We ran LAK on r²SCAN geometries on an O atom (bonded to 2 In and 1 Ga; 2.26 Å from the defect) at an O vacancy holding two H (charge +2; as one H on metal and a hydroxyl; the missing O was bonded to 1 In, 1 Ga and 2 Zn; nearest metals Ga at 1.8 Å, In at 2.1 Å, Zn at 2.4 Å, Zn at 2.5 Å and In at 3.5 Å) in a-InGaZnO4 model prepared by cooling at 270 K/ps (remark: such values missed their lab check; a learned potential made the glass) and found that its ¹⁷O quadrupole coupling constant (C_Q) is 4.22 MHz.
When the gas-phase ion-pair formation e⁻ + guan → (CH3)2CHNCNCH(CH3)2⁺ + NMe2⁻ + e⁻ (parent molecule: the neutral radical of the N,N'-diisopropyl-2-dimethylamidoguanidinato ligand) is calculated with PBE0-D3(BJ)//ωB97X-D3(BJ) (remark: not checked against measurements), the thermochemical threshold at 0 K is 8.55 eV.
We ran GGA-PBEsol on RuAl (space group Pm-3m) (stretched along [111] with all other stress components relaxed to a constant 2 GPa hydrostatic tension, stress and strain in excess of their hydrostatic values) and found that its true stress at 1% tensile strain is 3.12 GPa, its true stress at 2.5% tensile strain is 7.20 GPa, its true stress at 5% tensile strain is 12.8 GPa, its true stress at 7.5% tensile strain is 17.0 GPa, its true stress at 10% tensile strain is 20.0 GPa and its true stress at 12.5% tensile strain is 22.0 GPa.
When CH3NCH2 adsorbed on the Mo (111) facet is calculated with detailed balance with unit sticking on r²SCAN+rVV10//rev-vdW-DF2 (remark: the same calculation in rev-vdW-DF2 missed its lab check on binding energies), the base-10 logarithm of the desorption rate constant in s⁻¹ at 200 °C is -9.5, the base-10 logarithm of the desorption rate constant in s⁻¹ at 300 °C is -4.8 and the base-10 logarithm of the desorption rate constant in s⁻¹ at 400 °C is -1.5.
When Ru(Si) in sinoite (Si2ON2) is calculated with DD-RSH-CAM (remark: less sure for a partly filled d or f shell; the host's gap may be too wide), the triple acceptor level (2-/3-) above Ev is 6.60 eV and the triple acceptor level (2-/3-) below Ec is 1.51 eV.
We ran PBE0-D3(BJ)//ωB97X-D3(BJ) on the gas-phase dissociative electron attachment e⁻ + Zr(NCO)(OMe)3 → Zr(OMe)3⁻ + NCO (remark: not checked against measurements) and found that its thermochemical threshold at 0 K is 4.97 eV.
We ran PBE0-D3(BJ)//ωB97X-D3(BJ) on gaseous MoCp2(OH) (name: bis(cyclopentadienyl)(hydroxo)molybdenum) (remark: not checked against measurements) and found that its vertical IP is 5.75 eV, its adiabatic ionization energy is 5.61 eV, its adiabatic electron affinity is 0.69 eV and its anion vertical electron detachment energy (VEDE) is 0.94 eV.
We ran r²SCAN on HSE06 geometries on the Ti(Si)–V(N) complex in beta-Si3N4 (charge 0, spin 1/2, on the N site with 3 Si at a mean 1.73 Å, about Cs symmetry, nucleus: Si with 4 N at 1.70 to 1.75 Å, 2.96 Å from the atom with the most spin, mean of 2 alike) (remark: the isotropic part lacks core polarization) and found that its isotropic ²⁹Si hyperfine parameter A_iso is -14.9 MHz and its ²⁹Si dipolar hyperfine coupling T (A∥ = a_iso + 2T) is -0.81 MHz.
When CH2CHCHCH2 on Al-terminated θ-CuAl2(001) is calculated with RPBE//rev-vdW-DF2 (remark: the same calculation in rev-vdW-DF2 missed its lab check), the energy of adsorption (negative = exothermic) is -0.89 eV and the formation energy referenced to gas-phase CH4 and H2 is 4.18 eV.
When the first transition state in the aqueous cleavage of the In-O bond of In(OH)F(H2O)-OIn(OH)2(H2O) (a cluster model of In2O3) by H2O2 (keeping its O-O bond) (3 further explicit waters, etchant at 1 mol/L, a path on which the metal first binds the new group; at this point: In-O forms) is calculated with ωB97M-V/SMD//B3LYP-D4, the bond order (Wiberg) of the In–O linkage to the departing fragment is 0.41, the IAO charge on the central In atom is 1.62 e, the partial charge on the leaving oxygen from intrinsic atomic orbital analysis is -0.89 e and the Wiberg index of the developing In···O bond is 0.06.
When Pt2Si3 (space group P63/mmc) (r2SCAN structure) is calculated with r²SCAN + Boltzmann transport with a constant mean free path (remark: not checked against measurements), the transverse orbital magnetoresistance Δρ/ρ at Bλ = 100 T nm (averaged over three axes) is 1.4 %, the transverse orbital magnetoresistance Δρ/ρ at Bλ = 1000 T nm (averaged over three axes) is 33 %, the three-axis-averaged longitudinal orbital magnetoresistance at Bλ = 100 T·nm is 0.42 % and the three-axis-averaged longitudinal orbital magnetoresistance at Bλ = 1000 T·nm is 8.4 %.
When an O atom (bonded to 2 In and 1 Ga; 3.13 Å from the defect) at an O vacancy (charge 0; the missing O was bonded to 1 In and 2 Ga; nearest metals In at 1.5 Å, Ga at 1.7 Å, Ga at 2.8 Å, Zn at 3.2 Å and Zn at 3.3 Å) in amorphous In-Ga-Zn oxide (In:Ga:Zn = 2:1:1) is calculated with r2SCAN meta-GGA (remark: not checked against measurements; a learned potential made the glass; with the core hole its sign may differ), the initial-state oxygen 1s core-electron binding energy minus its mean value in the film without defects is 0.16 eV and the O 1s BE shift (initial state only, same atom, defective minus pristine) is -0.15 eV.
When the reaction hfac* + N2H4* → Hhfac* + NH2NH* on Rh(211) (Hhfac: hexafluoroacetylacetone (enol), hfac: hexafluoroacetylacetonate) is calculated with harmonic transition-state theory on RPBE//rev-vdW-DF2 (remark: a lower minimum lies just before the saddle), the log10 of the forward rate constant in s⁻¹ at 200 °C, per site at unit coverages is 11.7, the log10 of the forward rate constant in s⁻¹ at 300 °C, per site at unit coverages is 11.8 and the log10 of the forward rate constant in s⁻¹ at 400 °C, per site at unit coverages is 11.9.
We ran r2SCAN meta-GGA on a free-standing 0.81 nm diameter [110] nanowire of ZrN (space group Fm-3m) (14-atom Zr7N7 repeat unit) and found that its N_broken/N_bulk for bonds no longer than 2.75 Å in the ideal cut is 26 % and its fraction of undercoordinated atoms in the ideal bulk-cut structure is 79 %.
When aqueous-phase Si–F bond scission in Si(OH)3-F by water (aided by HF) (associative attack at 1 molar etchant, with 3 more water molecules included explicitly) is calculated with ωB97M-V/SMD//B3LYP-D4 (remark: this method missed its lab check), the electronic complexation energy (reactant complex minus separated reactants) is -45.2 kJ mol⁻¹, the electronic energy of the first saddle point (Si–O bond making with 3 H transfers) relative to the separated-reactant asymptote is -9.8 kJ mol⁻¹, the adduct-intermediate electronic energy measured from the reactants at infinite separation is -20.7 kJ mol⁻¹, the ΔE(TS2, Si–F cleavage + H transfer) vs. separated reactants is 3.0 kJ mol⁻¹ and the electronic energy of the post-reactive complex measured from the reactants at infinite separation is -17.3 kJ mol⁻¹.
When a Br atom (bonded to 3 Ru of the surface) of adsorbed atomic Br on Ru(0001) fully covered with fcc-site H (surface concentration Γ = 0.99 nm⁻²) is calculated with RPBE ΔSCF on r²SCAN+rVV10 geometries (remark: a bond of the surface opens), the Br 3d5/2 XPS peak position on a Fermi-referenced binding-energy scale calibrated with one measured line is 69.05 eV.
We ran RPBE on r²SCAN geometries on Sn on Zr's site at the I2 stacking fault on (0001) in Zr (space group P63/mmc) (remark: not checked against measurements) and found that its segregation energy at the site closest to the fault plane (negative = bound) is -0.308 eV.
When Cr on W's site in free-standing monolayer 2H-WS2 is calculated with HSE06 hybrid DFT (remark: a hybrid suits the metal reservoir poorly; a lower bound, as the guest's own compounds aren't counted; not checked against measurements), the formation energy of the neutral defect, W-rich, relative to body-centred cubic Cr is 1.64 eV and the formation energy of the neutral defect, S-rich, relative to body-centred cubic Cr is -1.10 eV.
When Br-atom loss from the weakly bound gas-phase complex NF2Br⁻ to give NF2⁻ is calculated with ωB97M-V//ωB97X-D3(BJ) (remark: not checked against measurements), the energy of dissociation at 0 K is 2.31 eV.
We ran PBEsol on rescaled r²SCAN geometries on a free-standing 0.63 nm thick (100) film of W (space group Im-3m) (4 atomic layers, 300 K, current along [001]) (remark: not checked against measurements; functionals differ widely on its moments) and found that its ballistic conductance divided by width (Gb/W) is 9.09 G₀/nm, its ballistic conductance per unit cross-sectional area is 1.12 ×10¹⁵ S/m², its conductance per unit cross section relative to bulk in the ballistic limit is 1.13 and its relative conductivity σ/σ_bulk (constant-τ approximation, same τ for both) is 0.519.
We ran r²SCAN+rVV10//rev-vdW-DF2 on decomposition of adsorbed TiH(NH2)Cl to adsorbed TiHCl and adsorbed NH2 on N/Ti-terminated TiN(100) (remark: this method puts whole depositions too far uphill) and found that its reaction energy relative to isolated adsorbed species, without coadsorbate interactions is 1.43 eV.
We ran rev-vdW-DF2 on r²SCAN+rVV10 geometries on the reaction Si-Si + HF → Si-F + H-Si of one molecule with one Si-Si bond in amorphous Si52N56H16 (a model of Si-rich SiN:H at 13 at.% H concentration) (at one 2.44 Å bond picked for a low product, with the attacked Si bonded to 3 N and 1 Si, and the leaving Si to 3 N and 1 Si at angles of 90°, 114° and 119° to the bond) (remark: barely checked against measurements; the glass is a bond-switching model; probably about 0.2 eV too low, to judge by coupled cluster on molecules; the highest of 2 saddles; a higher saddle may lie on the way) and found that its transition-state energy relative to the gas-phase molecule and pristine glass is 1.37 eV and its ETS − E(lowest state of the molecule beside the bond) is 0.54 eV.
When the S(Si)–Sn(Si) complex in c-Si (charge 0, atom: Sn with 3 Si at 2.53 Å and 1 S at 2.63 Å, part of the defect) is calculated with PBEsol ΔSCF on r²SCAN geometries (remark: such values missed their lab check, which had only other elements; one k-point can split like atoms by about 0.3 eV), the Sn 3d core-level shift with respect to Sn_Si in the 0 charge state is 0.45 eV.
We ran HSE06-D3//r²SCAN+rVV10 on AlCl3 adsorbed on an α-cristobalite SiO2(101) slab carrying 4.9 Si-CH3 per nm² (not dissociated, surface concentration 0.61E14 cm-2) (remark: not checked against measurements) and found that its energy of adsorption from half an isolated Al2Cl6 molecule is -0.18 eV.
When O(i) in Mo3Si (space group Pm-3n) (a further low-energy site, O surrounded by 1 Si and 3 Mo, offset 1.25 Å from the closest undisplaced Si position) is calculated with r2SCAN meta-GGA (remark: not checked against measurements), the energy relative to the most stable r2SCAN site (O with 1 Si and 3 Mo neighbors) excluding zero-point energy is 0.13 eV.
We ran harmonic transition-state theory on optB88-vdW//rev-vdW-DF2 on the reaction RuH2(PF3)4* → RuH(PF3)4* + H* on Ru/Si-terminated CsCl-type RuSi(110) (remark: the same calculation in rev-vdW-DF2 missed its lab check on barriers) and found that its 200 °C forward rate constant, log10(k/s⁻¹) is 9.8, its 300 °C forward rate constant, log10(k/s⁻¹) is 10.4, its 400 °C forward rate constant, log10(k/s⁻¹) is 10.7, its log10 of the reverse reaction rate per site in s⁻¹ at unit coverages and 300 °C is 9.2 and its log10 γ at 300 °C, γ = reaction probability per gas-surface collision is -0.4.
We ran rev-vdW-DF2 on the band of the umbrella of CH3 bonded to Si (mixed with the bend of CH bonded to three C; 2 modes per cell) at the reacting site after the step C-H* + SiMe3(NMe2) → C-SiMe3* + HNMe2 on diamond(111) with one C–H bond at each surface C atom (A_cell = 0.9 nm²) (remark: the product may have lower forms) and found that its intensity-weighted band centre (harmonic) is 1242 cm⁻¹.
We ran harmonic transition-state theory on r²SCAN+rVV10//rev-vdW-DF2 on the bond scission of adsorbed SiI3OCH3 that gives CH3O* and SiI3* on the Si-terminated (10-12) surface of NbSi2 (remark: the same calculation in rev-vdW-DF2 missed its lab check on barriers; the path may rise further; a lower path, on which other bonds change too, may exist; only an estimate, as no saddle converged; further bonds break past the saddle) and found that its 200 °C forward rate constant, log10(k/s⁻¹) is 8.7, its 300 °C forward rate constant, log10(k/s⁻¹) is 9.5, its 400 °C forward rate constant, log10(k/s⁻¹) is 10.0, its log10 of the reverse reaction rate per site in s⁻¹ at unit coverages and 300 °C is -1.7 and its log10 γ at 300 °C, γ = reaction probability per gas-surface collision is -2.0.
We ran HSE06 on r²SCAN geometries on an In atom (bonded to 5 O; 3.26 Å from the defect) at interstitial H (charge +1; as a hydroxyl; nearest metals In at 2.4 Å, In at 2.5 Å, In at 2.6 Å, In at 2.8 Å and In at 3.3 Å) in amorphous In-Zn mixed oxide with a molar In-to-Zn ratio of 5:1 (remark: such values missed their lab check, which had only other elements; a learned potential made the glass) and found that its ¹¹⁵In NQCC (C_Q) is 84 MHz.
When the reaction H* + H* → H2(g) (recombinative desorption) at neighbouring atoms of two dimers in one row (Si-H and Si-H) on otherwise clean Si(001)-(2×1) with one subsurface P atom directly below the reaction site (lateral cell area of 2.36 nm²) is calculated with rev-vdW-DF2//r²SCAN+rVV10 (remark: r2SCAN+rVV10 missed its lab check on barriers; a bare dimer is flat rather than buckled in some state; its electronic state is in doubt), the ΔE‡ is 2.35 eV and the barrier for the back reaction of the adsorbed products is 0.10 eV.
When anatase TiO2:In,Cl (1 In replacing Ti, 1 Cl replacing O, 8-formula-unit cell) (energetically most favorable arrangement found, stress-free cell (P1), referred to ideal anatase axes with a ≤ b, mechanically clamped single-domain response at 0 K) is calculated with DFT-LDA (remark: the same calculation in r2SCAN+rVV10 missed its lab check; functionals give different forms of the anatase cell; functionals disagree on how polar it is; the cell is polar, so this may be a frozen ferroelectric's response; one mode may be slightly unstable), the secant permittivity along a between ±1 MV/cm is 55.6, the field-induced polarization along a at 1 MV/cm (stiffer sense) is 4.73 μC/cm², the energy storage density at 1 MV/cm along the a axis, in the stiffer sense is 2.26 J/cm³, the induced polarization along the a axis at 1 MV/cm for the softer field polarity is 4.95 μC/cm² and the stored energy density at 1 MV/cm along a (softer field polarity) is 2.38 J/cm³.
When P42/nmc tetragonal Hf0.5Zr0.5O2, Mg on 6.25% of cation sites, compensating O vacancies on 3.12% of O sites (coherent with the (001) plane of the polar phase at 0% biaxial strain, in its own most stable orientation, one SQS supercell (Hf15Zr15Mg2O62)) is calculated with DFT-LDA (remark: not checked against measurements; the tetragonal cell is distorted, and is tetragonal only on average), the calculated band gap (counting any defect levels) is 4.1 eV.